amorphous ternary oxide containing gallium and zinc in a mole ratio of 1 to 1, O atom (bonded to 2 Ga and 1 Zn; 3.69 Å from the defect) at an O vacancy (charge +2; the missing O was bonded to 2 Ga and 1 Zn; nearest metals Zn at 1.5 Å, Ga at 2.1 Å, Ga at 2.9 Å, Zn at 3.1 Å and Ga at 3.3 Å)
functional: HSE06 on r2SCAN geometries
remark: such values missed their lab check; a learned potential made the glass; includes a lasting rearrangement of the glass
¹⁷O quadrupole coupling constant (C_Q): 5.31 MHz

amorphous ternary oxide containing indium and gallium in a mole ratio of 1 to 1, O atom (bonded to 1 In and 2 Ga; 2.30 Å from the defect) at an O vacancy holding one H (charge -1; as H on metal; the missing O was bonded to 2 In and 2 Ga; nearest metals Ga at 1.9 Å, In at 2.1 Å, In at 2.2 Å, Ga at 2.3 Å and Ga at 3.6 Å)
functional: HSE06 on r2SCAN geometries
remark: such values missed their lab check; a learned potential made the glass; metals trap two of the electrons, and in HSE06 such forms are almost never as stable as charge +1
¹⁷O quadrupole coupling constant (C_Q): 5.29 MHz

amorphous ternary oxide containing indium and gallium in a mole ratio of 1 to 5, O atom (bonded to 1 In and 2 Ga; 2.33 Å from the defect) at interstitial H (charge +1; as a hydroxyl; nearest metals Ga at 2.3 Å, In at 2.4 Å, Ga at 2.5 Å, In at 2.7 Å and Ga at 2.8 Å)
functional: HSE06 on r2SCAN geometries
remark: such values missed their lab check; a learned potential made the glass
¹⁷O quadrupole coupling constant (C_Q): 5.95 MHz

amorphous 10:1:1 indium-gallium-zinc oxide, O atom (bonded to 3 In and 1 Zn at 1.90 to 2.37 Å), no defects, quench #6
functional: LAK on r2SCAN geometries
remark: such values missed their lab check; a learned potential made the glass
¹⁷O quadrupole coupling constant (C_Q): -2.02 MHz

amorphous 1:1:4 indium-gallium-zinc oxide, O atom (bonded to 1 In and 3 Zn; 3.78 Å from the defect) at an O vacancy (charge +2; the missing O was bonded to 1 In, 1 Ga and 2 Zn; nearest metals Zn at 2.1 Å, Zn at 2.3 Å, Ga at 2.3 Å, In at 2.6 Å and Ga at 2.9 Å)
functional: LAK on r2SCAN geometries
remark: such values missed their lab check; a learned potential made the glass
¹⁷O quadrupole coupling constant (C_Q): 3.37 MHz

amorphous 4:1:1 indium-gallium-zinc oxide, O atom (bonded to 3 In; 3.34 Å from the defect) at interstitial H (charge -1; as H on metal; nearest metals Zn at 1.7 Å, In at 1.9 Å, In at 3.1 Å, Zn at 3.2 Å and In at 3.2 Å)
functional: DFT-r2SCAN
remark: such values missed their lab check; a learned potential made the glass; usually not the lowest form at this charge
¹⁷O quadrupole coupling constant (C_Q): 3.37 MHz
electric field gradient asymmetry parameter: 0.53

amorphous 2:1:2 indium-gallium-zinc oxide, O atom (bonded to 2 Ga and 1 Zn; 2.36 Å from the defect) at an O vacancy (charge +2; the missing O was bonded to 2 In and 1 Ga; nearest metals Ga at 2.0 Å, In at 2.4 Å, In at 2.4 Å, Zn at 3.1 Å and Ga at 3.3 Å)
functional: DFT-r2SCAN
remark: such values missed their lab check; a learned potential made the glass
¹⁷O quadrupole coupling constant (C_Q): 5.18 MHz
electric field gradient asymmetry parameter: 0.84

amorphous In-Zn oxide (In:Zn = 2:1), O atom (bonded to 3 In; 3.62 Å from the defect) at an O vacancy (charge +2; the missing O was bonded to 2 In and 1 Zn; nearest metals Zn at 1.5 Å, In at 2.1 Å, Zn at 2.7 Å, In at 2.9 Å and Zn at 3.1 Å)
functional: HSE06 on r2SCAN geometries
remark: such values missed their lab check; a learned potential made the glass
¹⁷O quadrupole coupling constant (C_Q): 5.83 MHz

amorphous ternary oxide containing indium and gallium in a mole ratio of 1 to 2, O atom (bonded to 3 Ga at 1.86 to 1.94 Å), no defects, quench #6
functional: LAK on r2SCAN geometries
remark: such values missed their lab check; a learned potential made the glass
¹⁷O quadrupole coupling constant (C_Q): 5.58 MHz

amorphous ternary oxide containing gallium and zinc in a mole ratio of 2 to 1, O atom (bonded to 2 Ga and 1 Zn; 3.64 Å from the defect) at an O vacancy (charge +2; the missing O was bonded to 2 Ga and 1 Zn; nearest metals Zn at 1.9 Å, Ga at 1.9 Å, Ga at 3.0 Å, Zn at 3.3 Å and Ga at 3.5 Å)
functional: LAK on r2SCAN geometries
remark: such values missed their lab check; a learned potential made the glass
¹⁷O quadrupole coupling constant (C_Q): 4.80 MHz

amorphous 3:2:1 indium-gallium-zinc oxide, O atom (neighbours In at 2.01 Å (which has 5 O), In at 2.11 Å (5 O), In at 2.19 Å (5 O); 2.63 Å from the defect) at an O vacancy (charge +2; the missing O was bonded to 3 In and 1 Ga; nearest metals In at 2.3 Å, In at 2.4 Å, Ga at 2.4 Å, In at 2.5 Å and Ga at 3.7 Å)
functional: LAK on r2SCAN geometries
remark: such values missed their lab check; a learned potential made the glass
¹⁷O quadrupole coupling constant (C_Q): -3.86 MHz
electric field gradient asymmetry parameter: 0.80

Ga$_2$O$_3$ (amorphous), O atom (bonded to 3 Ga at 1.84 to 2.03 Å), no defects, quench #5
functional: r2SCAN with semicore states
remark: such values missed their lab check; a learned potential made the glass
¹⁷O quadrupole coupling constant (C_Q): 5.71 MHz